DFT results

Formula & Symmetry & System & Theory & Remark & Result \\
\hline
HfZr$_4$N & C2/c, no. 15 & - & isotropic Eliashberg theory in r²SCAN & - & superconducting critical temperature T$_c$ (isotropic Migdal–Eliashberg, r2SCAN) 0.2 K \\
Ag2GaAlS4 & I-4 & - & DD-r²SCANH with spin-orbit coupling & - & calculated energy gap 3.22 eV \\
CuCd2AlS4 & I-4 & - & DD-RSH-CAM with spin-orbit coupling & - & calculated DD-RSH-CAM E$_g$(min. direct) − E$_g$(fundamental) 0.00 eV \\
γ-SrRh$_2$As$_2$ & - & - & r2SCAN & - & B$_0$ 85 GPa \\
La$_4$SiO$_2$ & Cmcm, no. 63 & - & r²SCAN+rVV10 & the magnetic order is undecided & magnetic moment 0.12 Bohr magnetons per atom \\
Al2GeTe & I-42d & - & AMSET without the carriers' screening of phonons (r²SCAN's bands fitted to HSE06's, with spin-orbit coupling) & - & POP share of the total electron scattering rate at 900 K (pure crystal) 86 %; best-to-worst-axis S²σ ratio at 900 K from AMSET, at the electron concentration that maximizes the best-axis S²σ 1.7; AMSET power factor at 900 K and optimal electron doping along the most favourable axis 57.2 μW/(cm K²); electrical conductivity σ calculated with AMSET for 10¹⁹ cm⁻³ electron doping at 900 K 63 S/cm; AMSET carrier mobility at an n-type doping level of 10¹⁹ cm⁻³ and T = 900 K 39 cm²/(V s) \\
YPd$_5$Sn & P4/mmm, no. 123 & - & r2SCAN & - & volume 18.0 Å3/atom \\
Ca3Bi2 & P-3m1 & (01-11) surface & r²SCAN+rVV10 & - & surface energy per unit area 0.54 J m-2 \\